Compound	Symmetry	Theory	Result	experiment
ordered chalcopyrite ZnSnP₂	-	r2SCAN meta-GGA	ρ 4.52 g/cm3; decomposition energy (negative if stable) -26 meV/atom; cohesive energy 3.15 eV per atom	density 4.527 g/cm³ (chalcopyrite, X-ray)
Rb₂AuTl	#63	HSE06 hybrid DFT	ρ 5.49 g/cm3	-
AgBaF4	I4/mcm	r2SCAN meta-GGA	ρ 5.03 g/cm3; decomposition energy (negative if stable) -9 meV/atom; cohesive energy 4.17 eV per atom	-
Ag2IBr	P4/mmm	r²SCAN+rVV10	ρ 6.79 g/cm3; decomposition energy (negative if stable) 14 meV/atom; cohesive energy 2.66 eV per atom	-
Cs2SrICl3	Pbcm	r²SCAN+rVV10	ρ 3.41 g/cm3; decomposition energy (negative if stable) 36 meV/atom; cohesive energy 3.69 eV per atom	-
LaPtAl	P-62m	r2SCAN meta-GGA	ρ 9.15 g/cm3; decomposition energy (negative if stable) 13 meV/atom; cohesive energy 5.51 eV per atom; DOS(EF) 0.64 per eV per atom	-
calcite-type VBO3	R-3c	r2SCAN meta-GGA	ρ 4.07 g/cm3; decomposition energy (negative if stable) -13 meV/atom; cohesive energy 6.52 eV per atom	-
Rb₂CrF₆	#164	DFT (PBE)	ρ 3.65 g/cm3; cohesive energy 4.15 eV per atom	-
KNi₂P₂	#139	r²SCAN+rVV10	ρ 4.02 g/cm3; decomposition energy (negative if stable) -12 meV/atom; cohesive energy 4.12 eV per atom; DOS(EF) 0.47 per eV per atom	-
LuPdGa	#189	r2SCAN meta-GGA	ρ 10.44 g/cm3; decomposition energy (negative if stable) 15 meV/atom; cohesive energy 4.66 eV per atom; DOS(EF) 0.68 per eV per atom	-
LiMgC₂N	#186	r²SCAN+rVV10	ρ 2.23 g/cm3; decomposition energy (negative if stable) 205 meV/atom; cohesive energy 5.01 eV per atom	-
Ba2CuTeO6	I4/mmm	r2SCAN meta-GGA	ρ 6.85 g/cm3; decomposition energy (negative if stable) 7 meV/atom; cohesive energy 4.73 eV per atom	-
Fe₆Rh₂N	#99	r2SCAN meta-GGA	ρ 8.46 g/cm3; decomposition energy (negative if stable) 65 meV/atom; cohesive energy 4.96 eV per atom; DOS(EF) 0.44 per eV per atom	-
BaI₂O₆	#15	DFT (PBE)	ρ 4.54 g/cm3; cohesive energy 3.61 eV per atom	density 5.23 g/cm³ (293 K)
LuMnF₆	#15	r²SCAN+U	ρ 3.50 g/cm3; decomposition energy (negative if stable) 87 meV/atom	-
Gd₂B₃C₂	#65	r2SCAN meta-GGA	ρ 7.07 g/cm3; decomposition energy (negative if stable) -1 meV/atom; cohesive energy 6.53 eV per atom; DOS(EF) 0.26 per eV per atom	-
LaNiGa	#189	r2SCAN meta-GGA	ρ 7.53 g/cm3; decomposition energy (negative if stable) 64 meV/atom; cohesive energy 4.36 eV per atom; DOS(EF) 0.76 per eV per atom	-
TaMoS₄	#6	r²SCAN+rVV10	ρ 6.01 g/cm3; decomposition energy (negative if stable) 10 meV/atom; cohesive energy 5.53 eV per atom; DOS(EF) 0.35 per eV per atom	-
KNiTe3	P63/mmc	r²SCAN+rVV10	ρ 5.28 g/cm3; decomposition energy (negative if stable) 160 meV/atom; cohesive energy 3.06 eV per atom; DOS(EF) 0.20 per eV per atom	-
KInSe₂	#140	r²SCAN+rVV10	ρ 4.65 g/cm3; decomposition energy (negative if stable) -86 meV/atom; cohesive energy 3.35 eV per atom	-
BaIrAsH	#129	r2SCAN meta-GGA	ρ 8.35 g/cm3; cohesive energy 4.31 eV per atom; DOS(EF) 0.37 per eV per atom	-
KAgF₃	#62	r2SCAN meta-GGA	ρ 4.28 g/cm3; decomposition energy (negative if stable) -26 meV/atom; DOS(EF) 0.29 per eV per atom	-
Cs₂NaWCl₆	#225	r²SCAN+rVV10	ρ 4.13 g/cm3; decomposition energy (negative if stable) 27 meV/atom; cohesive energy 3.73 eV per atom	-
RbCdAs	#194	r2SCAN meta-GGA	ρ 4.67 g/cm3; decomposition energy (negative if stable) 13 meV/atom; cohesive energy 2.09 eV per atom	-
K2ThI6	P-31m	vdW-DF-cx	ρ 4.07 g/cm3; decomposition energy (negative if stable) 36 meV/atom	-
hexagonal SrMnO₃	#194	r²SCAN+rVV10	ρ 5.53 g/cm3; decomposition energy (negative if stable) -48 meV/atom; cohesive energy 5.50 eV per atom	-
LiTlTe	#194	r²SCAN+rVV10	ρ 6.49 g/cm3; cohesive energy 2.85 eV per atom	-
ScCd₃	#221	r2SCAN meta-GGA	ρ 7.42 g/cm3; cohesive energy 2.03 eV per atom; DOS(EF) 0.88 per eV per atom	-
Y₂BiO₃Br₃	#12	r2SCAN meta-GGA	ρ 5.81 g/cm3; cohesive energy 5.13 eV per atom	-
Co₉H	#164	r2SCAN meta-GGA	ρ 8.82 g/cm3; cohesive energy 4.46 eV per atom; DOS(EF) 0.59 per eV per atom	-
Mn₂GeSi₂	#54	r2SCAN meta-GGA	ρ 5.90 g/cm3; decomposition energy (negative if stable) 207 meV/atom; cohesive energy 3.99 eV per atom; DOS(EF) 0.22 per eV per atom	-
Ca₅PdSn₂	#69	r2SCAN meta-GGA	ρ 3.78 g/cm3; decomposition energy (negative if stable) 53 meV/atom; cohesive energy 3.32 eV per atom; DOS(EF) 0.48 per eV per atom	-